Computed values

compound  system  method  remark  result
hydroxylated monoclinic HfO2(-111) slab carrying 2.3 bridging and 2.3 terminal OH groups per square nanometer  band of the symmetric Hf-O stretch of OH bonded to two Hf (mixed with the antisymmetric Hf-O stretch of O bonded to four Hf; one mode per cell) at the reacting site after the step O-HfCl3* + H2O → O-HfCl2(OH)* + HCl (earlier: HfCl4 binds at O-H and loses Cl as HCl), 1.3 nm² supercell  rev-vdW-DF2  the product may have lower forms  average interatomic distance in the bonds that stretch 2.107 Å
amorphous SiO2 surface carrying 4.1 × 10¹⁴ OH/cm²  band of the Si-O stretch of O bonded to Mo and Si (mixed with the antisymmetric Mo-O stretch of O bonded to Mo and Si; one mode per cell) at the reacting site after the step O-H* + O-MoOCl3* → (O)2MoOCl2* + HCl (earlier: MoOCl4 binds at O-H and loses Cl as HCl), 1.5 nm² supercell  GGA-PBEsol  one small patch, and a learned potential made the glass; another conformer than in r2SCAN+rVV10; the product may have lower forms  average interatomic distance in the bonds that stretch 1.644 Å
adsorbate-free Si(001)-(2x1)  band of the Ge-H stretch of GeH bonded to Ge and two Si (one mode per cell) at the reacting site after the step SiHCl3(g) → SiCl3* + H* (at the two atoms of one dimer (bare Ge and bare Ge)), 2.4 nm² supercell  r2SCAN+rVV10  the product may have lower forms  average interatomic distance in the bonds that stretch 1.538 Å; Cartesian force constant of the bonded pair projected onto the bond axis 15.3 eV/Å²
bare (0001) surface of hexagonal La2O3  band of the Si-O stretch of O bonded to three La and Si (mixed with the rock of CH3 bonded to Si; skeletal bend at La bonded to six O; the lower in wavenumber of 2 such; one mode per cell) at the reacting site after the step SiMe3(NMe2) → SiMe3* + NMe2*, 1.2 nm² supercell  GGA-PBEsol  the product may have lower forms  average interatomic distance in the bonds that stretch 1.664 Å
clean Ru(0001)  band of the symmetric C-H stretch of CH3 bonded to Al (one mode per cell) at the reacting site after the step AlMe2(OiPr) → AlMe(OiPr)* + Me*, 1.0 nm² supercell  r2SCAN+rVV10  the product may have lower forms  average interatomic distance in the bonds that stretch 1.095 Å; Cartesian force constant of the bonded pair projected onto the bond axis 29.8 eV/Å²
β-Si3N4(0001) covered with NH2 (6.0 nm⁻²) and NH (6.0 nm⁻²)  band of the antisymmetric N-H stretch of weakly hydrogen-bonded NH2 bonded to Si (one mode per cell) at the reacting site before the step N-H* + B2H6 → N-B2H5* + H2, 1.5 nm² supercell  rev-vdW-DF2  -  average interatomic distance in the bonds that stretch 1.021 Å
hydroxyl-covered (0001) face of alpha-Al2O3 with 15.3 bridged OH groups/nm²  band of the antisymmetric C-H stretch of CH3 bonded to Al (10 modes per cell) at the reacting site after the step O-SiMe3* + Al2Me6 → O-Al2Me5* + SiMe4 (earlier: SiMe3(NMe2) binds at O-H and loses NMe2 as HNMe2), 1.4 nm² supercell  GGA-PBEsol  the product may have lower forms  average interatomic distance in the bonds that stretch 1.106 Å
amorphous InGaZnO4 surface carrying 6.9 × 10¹⁴ OH/cm²  band of the Ti-O stretch of OH bonded to Ga and Ti (mixed with the Ga-O stretch of O bonded to Ga and Ti; one mode per cell) at the reacting site after the step O-H* + TiCl4 → O-TiCl3* + HCl, 1.2 nm² supercell  rev-vdW-DF2  one small patch, and a learned potential made the glass; the product may have lower forms  average interatomic distance in the bonds that stretch 2.044 Å
Ge(100)-(2×1), with one SH and one H on each dimer, and every SH on the same side of the row  band of the S-H stretch of weakly hydrogen-bonded SH bonded to Ge (one mode per cell) at the reacting site before the step S-H* + SiMe3(NMe2) → S-SiMe3* + HNMe2, 1.3 nm² cell  GGA-PBEsol  -  average interatomic distance in the bonds that stretch 1.367 Å
clean Mo(110)  band of the C-H stretch of CH bonded to two C and three Mo (the lower in wavenumber of 2 such; one mode per cell) at the reacting site after the step Pt(MeCp)Me3 → Pt(MeCp)Me2* + Me*, 1.1 nm² supercell  GGA-PBEsol  other bonds also changed, which the equation doesn't show; the product may have lower forms  average interatomic distance in the bonds that stretch 1.119 Å
clean Rh(111)  band of the C-H stretch of CH3 bonded to two Rh (the lower in wavenumber of 2 such; one mode per cell) at the reacting site before the step Me* + H* → CH4 (earlier: CH4 dissociates at a bond to H), 1.0 nm² supercell  r2SCAN+rVV10  -  average interatomic distance in the bonds that stretch 1.153 Å; Cartesian force constant of the bonded pair projected onto the bond axis 17.6 eV/Å²
Ir(111) + 1/4 ML O (fcc hollows, 2×2)  band of the antisymmetric C-H stretch of CH3 bonded to C (2 modes per cell) at the reacting site after the step Ru(EtCp)2 → C14H17Ru* + H* (Ru(EtCp)2 dissociates at a C-H bond of an ethyl's CH3), 1.0 nm² supercell  r2SCAN+rVV10  the product may have lower forms  average interatomic distance in the bonds that stretch 1.094 Å; Cartesian force constant of the bonded pair projected onto the bond axis 29.8 eV/Å²